First-principles data

| Formula | Space group | Method | Volume [Å³ per atom] |
|---|---|---|---|
| Cr₆Co₃NiSi₂C₂ | Ima2, no. 46 | DFT-r2SCAN | 10.5 |
| Sc₃MgPtP₅ | P6₃mc, no. 186 | r2SCAN+rVV10 | 18.3 |
| CuMoO3 | P-1 | DFT-r2SCAN | 14.8 |
| MgTaO₃ | P3̄c1, no. 165 | DFT-r2SCAN | 10.8 |
| Al2Sn3N4 | P3m1 | r2SCAN+rVV10 | 17.0 |
| Mg₂ZrO₄ | P2/c, no. 13 | DFT-r2SCAN | 11.8 |
| LaAgSb2O5 | Pca21 | r2SCAN+rVV10 | 14.5 |
| Y₂PtSe₄ | P2₁/c, no. 14 | r2SCAN+rVV10 | 24.6 |